crystal	symmetry	system	method	remark	result
reaction TaCp(CO)4* → Ta(cyclo[CCHCHCHCH])(CO)4* + H* on Al-terminated Al3Ta(110)	-	-	harmonic transition-state theory on rev-vdW-DF2	this method missed its lab check on barriers	log10 of the forward rate constant in s⁻¹ at 200 °C -1.0; log10 of the forward rate constant in s⁻¹ at 300 °C 1.6; log10 of the forward rate constant in s⁻¹ at 400 °C 3.4; log10(k_rev/s⁻¹) at 300 °C, per site at unit coverages -1.3; log10 of the reaction probability per gas-surface collision at 300 °C -9.6
GaCl3 on hydroxylated monoclinic HfO2(-111) with 2.3 terminal and 2.3 bridging OH per nm²	-	molecular adsorbate, areal density 0.76 nm⁻²	r2SCAN+rVV10	-	Bader net charge on the adsorbed molecule or its fragments -0.07 e; change in vacuum level on adsorption 0.79 eV
low-density non-crystalline InGaZnO4 (mass density 5.53 g/cm³)	-	O atom (bonded to 2 Ga and 1 Zn; 3.72 Å from the defect) at an O vacancy holding two H (charge +2; as one H on metal and a hydroxyl; the missing O was bonded to 2 In and 1 Zn; nearest metals In at 2.1 Å, In at 2.1 Å, Zn at 2.6 Å, Zn at 3.6 Å and Zn at 3.6 Å)	r2SCAN meta-GGA	such values missed their lab check; a learned potential made the glass	C_Q (e²qQ/h) of ¹⁷O 5.26 MHz; electric field gradient asymmetry parameter 0.64
reaction in which H2PO4⁻ helps water split the Si–N bond of the silicon nitride model fragment Si(NHSiH3)2(OH)-NHSiH3 in an aqueous medium	-	3 added explicit waters, c(etchant) = 1 mol/L, along the associative path	ωB97M-V/C-PCM//B3LYP-D4	this method missed its lab check; the change with temperature is unreliable; ωB97M-V's Si-N barriers are far below those from measured etch rates	log₁₀(k_TST/s⁻¹) per bond (80 °C, [etchant] = 1 M) -0.9; log₁₀(k_TST/s⁻¹) per bond (160 °C, [etchant] = 1 M) -0.2
gas-phase ion-pair formation e⁻ + AlMe3(NCMe) → AlMe2(NCMe)⁺ + CH3⁻ + e⁻	-	NCMe: acetonitrile	ωB97M-V//ωB97X-D3(BJ)	not checked against measurements	0 K thermochemical threshold energy 8.11 eV
pristine W(110)	-	reaction HfCp2Me2 → Hf(C5H5)2Me* + Me* (HfCp2Me2 = bis(cyclopentadienyl)dimethylhafnium) at a full inhibitor layer of acetic acid (bound by AcOH → C2H3O2* + ½ H2; 7.4 per nm²), less one molecule per cell,, 1.48 nm² slab cell, gas phase at 10 Pa	transition-state theory on r2SCAN+rVV10	not checked against measurements; from a constrained structure, not a true saddle; the inhibitors move aside, over an unknown barrier; with estimated vibrations	log10 of the forward prefactor in s⁻¹ at 250 °C, with the adsorbed state as the initial state 10.0; log10 of the rate constant from the adsorbed state in s⁻¹ at 250 °C -38.9
wurtzite aluminum nitride	-	C_i, charge -2, Cs symmetry, local vibrational mode: the highest of 2	r2SCAN meta-GGA	-	change in harmonic wavenumber when the defect's carbon-12 atom is replaced by carbon-13 -25.8 cm-1; isotopic shift in harmonic frequency on replacing ¹⁴N with ¹⁵N at a site 1.53 Å from the defect's C -11.7 cm-1
model SiOCH: methylated a-SiO2, 2.8 Si-CH3 nm⁻², 1.4 OH nm⁻²	-	reaction O-H* + HfCp2Cl2 → O-Hf(C5H5)Cl2* + CpH (HfCp2Cl2 = dichlorobis(cyclopentadienyl)hafnium), simulation cell cross-section 1.45 nm²	r2SCAN+rVV10	this method missed its lab check on barriers; a lower path may exist; one patch of a glass that a learned potential made; the slab may have a lower form	activation energy from the adsorbed state 1.21 eV; ETS relative to the separated reactants 0.32 eV
surface reaction Al(C2H5)3F(ads) + RuF4(ads) → Al(C2H5)2F(ads) + Ru(C2H5)F4(ads) on Al-terminated RuAl(100)	-	-	rev-vdW-DF2	this method missed its lab check; the barrier may be too low, as DFT didn't follow the whole path	activation energy Ea (reference: reactants adsorbed separately) 1.19 eV
beta-Si3N4	P63/m	interstitial Ar, with the pure elements as reservoirs	r2SCAN with HSE06 band edges	a lower state may be missing; not checked against measurements	midgap formation energy 3.50 eV; thermodynamically stable charge state at EF = E_VBM + Eg/2 0.00 e
monoclinic ZrO2(-111), hydroxylated (4.5 bridging OH per nm²)	-	MoO2Cl2 adsorbed on a full inhibitor layer of butanal (bound by butanal + H* → C4H9O*; 3.0 per nm²), simulation cell cross-section 1.33 nm²	rev-vdW-DF2//r2SCAN+rVV10	not checked against measurements; it binds more strongly between the inhibitors	energy of molecular adsorption, with negative values meaning bound -1.07 eV
CH3C(O)CHCHC(CC)CC* → CH2C(O)CHCHC(CC)CC* + H* on Ru(10-11)	-	-	RPBE//rev-vdW-DF2	the barrier may be far too high, as the path may not begin at the reactant's lowest pose	ETS − EIS, with the adsorbed reactant as initial state 0.91 eV
wz-AlN with a cation-site Ga concentration of 16.7%	-	zero pressure, one Al40Ga8N48 SQS	HSE06 hybrid DFT	the same calculation in r2SCAN+rVV10 missed its lab check	kt2 (electromechanical coupling) 5.4 %
gas-phase dissociative ionization e⁻ + Si(O)Me → SiO⁺ + CH3 + 2 e⁻	-	-	B2GP-PLYP-D3(BJ)//ωB97X-D3(BJ)	not checked against measurements	0 K thermochemical threshold energy 12.53 eV
CC(O)CHC(C)O adsorbed on Mo(111)	-	-	rev-vdW-DF2	-	net adsorbate charge (Bader partitioning of the electron density) -3.11 e; work-function difference between the surface with and without the adsorbate, one adsorbate per 1.2 nm² 0.08 eV; wavenumber of the stiffest harmonic adsorbate mode 3050 cm-1
diamond cubic silicon	-	H_i-H_i pair, q = 0	r2SCAN meta-GGA	such values missed their lab check; one k-point can split like atoms by about 0.3 eV; the frozen core may make Si's shifts 10 to 20% too large	mean initial-state Si 2p binding energy shift of 4 atoms at 2.4 Å from the defect centre, relative to the pristine crystal 0.07 eV; Si 2p BE(defective) − BE(pristine), initial state only, 4-atom mean for the lower-valued of 2 kinds of site at 2.7 Å from the defect centre -0.01 eV; silicon 2p initial-state chemical shift in binding energy, referenced to the perfect lattice and averaged over the 2 atoms in the higher-valued of 2 distinct sets lying 2.7 Å from the centre of the defect 0.06 eV; mean initial-state Si 2p binding energy shift of 4 atoms at 4.5 Å from the defect centre, relative to the pristine crystal 0.01 eV; mean initial-state Si 2p binding energy shift of 2 atoms at 4.7 Å from the defect centre, relative to the pristine crystal -0.05 eV